glassy ZrSiO4, one H2 molecule, at one cell's bottleneck, in a ring of 5 Zr, 4 Si and 9 O atoms, centred 2.04 Å from the nearest atom of the undisturbed glass, closest contact H to O 2.17 Å by rev-vdW-DF2 on r²SCAN+rVV10 geometries (remark: not checked against measurements; a learned potential made the glass) -> bottleneck energy of the easiest permeation path through the glass, relative to the permeant in vacuum 0.74 eV, activation energy for diffusion, from the most stable site to the top of the easiest path through the glass 0.75 eV
glassy Sc2O3, one N2 molecule, at one cell's bottleneck, in a ring of 4 Sc and 4 O atoms, centred 1.25 Å from the nearest atom of the undisturbed glass, closest contact N to O 2.25 Å by rev-vdW-DF2 on r²SCAN+rVV10 geometries (remark: not checked against measurements; a learned potential made the glass; bonds of the glass change; for the intact gas, which may also react with the glass; one of the path's saddles is unconfirmed, so the barrier may be too low; a lower path may be missing) -> bottleneck energy of the easiest permeation path through the glass, relative to the permeant in vacuum 3.89 eV, activation energy for diffusion, from the most stable site to the top of the easiest path through the glass 2.80 eV
glassy MgSiO3, one triplet O2 molecule, at one cell's bottleneck, in a ring of 4 Mg, 2 Si and 6 O atoms, centred 1.98 Å from the nearest atom of the undisturbed glass, closest contact O to Mg 2.11 Å by r²SCAN+rVV10 (remark: not checked against measurements; a learned potential made the glass; bonds of the glass change; the search can miss sites where the gas takes an electron or reacts; counted from a lower form of the glass; the gas is partly an ion, which semilocal DFT favours) -> bottleneck energy of the easiest permeation path through the glass, relative to the permeant in vacuum 2.04 eV, activation energy for diffusion, from the most stable site to the top of the easiest path through the glass 2.35 eV, zero-point contribution to the permeation barrier 0.06 eV
glassy Hf2Si2O5N2, one H2 molecule, at one cell's bottleneck, centred 1.77 Å from the nearest atom of the undisturbed glass, closest contact H to O 1.83 Å by r²SCAN on r²SCAN+rVV10 geometries (remark: not checked against measurements; a learned potential made the glass; bonds of the glass change; what the saddle joins is unconfirmed; the barrier is only a lower bound for its path) -> bottleneck energy of the easiest permeation path through the glass, relative to the permeant in vacuum 1.82 eV, activation energy for diffusion, from the most stable site to the top of the easiest path through the glass 1.67 eV
glassy Al2O3, one triplet O2 molecule, at one cell's bottleneck, centred 1.63 Å from the nearest atom of the undisturbed glass, closest contact O to Al 1.92 Å by PBE0-D3(BJ) on r²SCAN+rVV10 geometries (remark: not checked against measurements; a learned potential made the glass; bonds of the glass change; the search can miss sites where the gas takes an electron or reacts; for the intact gas, which may also react with the glass; the gas reacts beyond the saddle; the gas is partly an ion, which semilocal DFT favours; some of the gas's spin passes to the glass; a lower path may be missing) -> bottleneck energy of the easiest permeation path through the glass, relative to the permeant in vacuum 5.40 eV, activation energy for diffusion, from the most stable site to the top of the easiest path through the glass 4.67 eV
glassy SnO2, one Ne atom, at one cell's bottleneck, in a ring of 4 Sn and 4 O atoms, centred 1.66 Å from the nearest atom of the undisturbed glass, closest contact Ne to O 2.08 Å by r²SCAN on r²SCAN+rVV10 geometries (remark: not checked against measurements; a learned potential made the glass; bonds of the glass change) -> bottleneck energy of the easiest permeation path through the glass, relative to the permeant in vacuum 2.86 eV, activation energy for diffusion, from the most stable site to the top of the easiest path through the glass 2.18 eV
amorphous Zr2Al2O7, one Ne atom, at one cell's bottleneck, in a ring of 4 Al, 2 Zr and 6 O atoms, centred 1.69 Å from the nearest atom of the undisturbed glass, closest contact Ne to O 2.23 Å by r²SCAN+rVV10 (remark: not checked against measurements; a learned potential made the glass; bonds of the glass change) -> bottleneck energy of the easiest permeation path through the glass, relative to the permeant in vacuum 2.51 eV, activation energy for diffusion, from the most stable site to the top of the easiest path through the glass 1.65 eV, zero-point contribution to the permeation barrier 0.04 eV
glassy GeS2, one HCl molecule, at one cell's bottleneck, centred 2.37 Å from the nearest atom of the undisturbed glass, closest contact H to S 2.01 Å by PBE0-D3(BJ) on r²SCAN+rVV10 geometries (remark: not checked against measurements; a learned potential made the glass; for the intact gas, which may also react with the glass) -> bottleneck energy of the easiest permeation path through the glass, relative to the permeant in vacuum 0.15 eV, activation energy for diffusion, from the most stable site to the top of the easiest path through the glass 0.55 eV
amorphous Nb2O5, one Kr atom, at one cell's bottleneck, centred 1.54 Å from the nearest atom of the undisturbed glass, closest contact Kr to O 2.62 Å by r²SCAN on r²SCAN+rVV10 geometries (remark: not checked against measurements; a learned potential made the glass; bonds of the glass change; the gas only turns or shifts at the saddle) -> bottleneck energy of the easiest permeation path through the glass, relative to the permeant in vacuum 3.14 eV, activation energy for diffusion, from the most stable site to the top of the easiest path through the glass 2.92 eV
glassy GeO2, one HF molecule by rev-vdW-DF2 on r²SCAN+rVV10 geometries (remark: not checked against measurements; a learned potential made the glass; in some cells a lower path may be missing, or the gas reacts beyond the saddle, or one of the path's saddles is unconfirmed, so the barrier may be too low) -> activation energy for permeation, from the gas phase to the top of the easiest path through the glass (median of 5 cells) -0.02 eV, activation energy for diffusion, from the most stable site to the top of the easiest path through the glass (median of 5 cells) 0.60 eV
bond-switching model of amorphous SiO2 at normal density, one HCl molecule, at one cell's bottleneck, in a ring of 7 Si and 7 O atoms, centred 2.36 Å from the nearest atom of the undisturbed glass, closest contact H to O 1.47 Å by rev-vdW-DF2 on r²SCAN+rVV10 geometries (remark: not checked against measurements; the glass is a bond-switching model) -> bottleneck energy of the easiest permeation path through the glass, relative to the permeant in vacuum 1.05 eV, activation energy for diffusion, from the most stable site to the top of the easiest path through the glass 1.41 eV
glassy LaAlO3, one He atom by rev-vdW-DF2 on r²SCAN+rVV10 geometries (remark: not checked against measurements; a learned potential made the glass; in some cells the top is approximate, as no saddle converged) -> activation energy for permeation, from the gas phase to the top of the easiest path through the glass (median of 5 cells) 1.21 eV
glassy Y2O3, one Ar atom, at one cell's bottleneck, centred 1.71 Å from the nearest atom of the undisturbed glass, closest contact Ar to O 2.61 Å by r²SCAN+rVV10 (remark: not checked against measurements; a learned potential made the glass; bonds of the glass change; a lower path may be missing) -> bottleneck energy of the easiest permeation path through the glass, relative to the permeant in vacuum 4.09 eV, activation energy for diffusion, from the most stable site to the top of the easiest path through the glass 2.80 eV, zero-point contribution to the permeation barrier 0.03 eV
glassy La2Si2O7, one N2 molecule, at one cell's bottleneck, centred 1.74 Å from the nearest atom of the undisturbed glass, closest contact N to O 2.43 Å by r²SCAN on r²SCAN+rVV10 geometries (remark: not checked against measurements; a learned potential made the glass; bonds of the glass change; what the saddle joins is unconfirmed; a lower path may be missing; the top is approximate, as no saddle converged) -> bottleneck energy of the easiest permeation path through the glass, relative to the permeant in vacuum 2.77 eV, activation energy for diffusion, from the most stable site to the top of the easiest path through the glass 2.68 eV
glassy TiSi2O6, one NO molecule by r²SCAN+rVV10 (remark: not checked against measurements; a learned potential made the glass; the search can miss sites where the gas takes an electron or reacts; in some cells the top is approximate, as no saddle converged) -> activation energy for permeation, from the gas phase to the top of the easiest path through the glass (median of 5 cells) 0.67 eV, permeation activation energy EP including zero-point energy (highest point of the easiest path across the glass, gas-phase reference, 5-cell median) 0.73 eV
amorphous GeSe2, one Xe atom, at one cell's bottleneck, centred 2.5 Å from the nearest atom of the undisturbed glass, closest contact Xe to Se 3.16 Å by rev-vdW-DF2 on r²SCAN+rVV10 geometries (remark: not checked against measurements; a learned potential made the glass; the top is approximate, as no saddle converged) -> bottleneck energy of the easiest permeation path through the glass, relative to the permeant in vacuum 1.27 eV, activation energy for diffusion, from the most stable site to the top of the easiest path through the glass 1.53 eV
glassy SiO_x at x = 1.75 (Si40O70 structural model), one N2 molecule, at one cell's bottleneck, in a ring of 7 Si and 6 O atoms, centred 2.13 Å from the nearest atom of the undisturbed glass, closest contact N to O 2.56 Å by r²SCAN on r²SCAN+rVV10 geometries (remark: not checked against measurements; the glass is a bond-switching model) -> bottleneck energy of the easiest permeation path through the glass, relative to the permeant in vacuum 1.43 eV, activation energy for diffusion, from the most stable site to the top of the easiest path through the glass 1.51 eV
porous low-k organosilicate glass (SiCOH) with two methyl groups per three Si atoms (simulated as Si27C18O45H54), one NO molecule, at one cell's bottleneck, centred 2.66 Å from the nearest atom of the undisturbed glass, closest contact N to H 2.71 Å by r²SCAN on r²SCAN+rVV10 geometries (remark: not checked against measurements; the glass is a bond-switching model; the search can miss sites where the gas takes an electron or reacts; the top is approximate, as no saddle converged) -> bottleneck energy of the easiest permeation path through the glass, relative to the permeant in vacuum -0.05 eV, activation energy for diffusion, from the most stable site to the top of the easiest path through the glass 0.04 eV
amorphous HfAl2O5, one Ar atom, at one cell's bottleneck, in a ring of 4 Al, 1 Hf and 5 O atoms, centred 0.97 Å from the nearest atom of the undisturbed glass, closest contact Ar to Al 2.41 Å by rev-vdW-DF2 on r²SCAN+rVV10 geometries (remark: not checked against measurements; a learned potential made the glass; bonds of the glass change; a lower path may be missing) -> bottleneck energy of the easiest permeation path through the glass, relative to the permeant in vacuum 5.33 eV, activation energy for diffusion, from the most stable site to the top of the easiest path through the glass 3.95 eV
amorphous MgAl2O4, one Ar atom, at one cell's bottleneck, in a ring of 3 Al, 3 Mg and 6 O atoms, centred 1.5 Å from the nearest atom of the undisturbed glass, closest contact Ar to Mg 2.57 Å by PBE0-D3(BJ) on r²SCAN+rVV10 geometries (remark: not checked against measurements; a learned potential made the glass; bonds of the glass change) -> bottleneck energy of the easiest permeation path through the glass, relative to the permeant in vacuum 4.03 eV, activation energy for diffusion, from the most stable site to the top of the easiest path through the glass 2.64 eV
boron-doped amorphous silica (4 B per 15 Si, Si30B8O72 supercell), one triplet O2 molecule, at one cell's bottleneck, in a ring of 8 Si, 2 B and 10 O atoms, centred 1.85 Å from the nearest atom of the undisturbed glass, closest contact O to O 2.44 Å by r²SCAN on r²SCAN+rVV10 geometries (remark: not checked against measurements; the glass is a bond-switching model; the search can miss sites where the gas takes an electron or reacts) -> bottleneck energy of the easiest permeation path through the glass, relative to the permeant in vacuum 1.02 eV, activation energy for diffusion, from the most stable site to the top of the easiest path through the glass 1.13 eV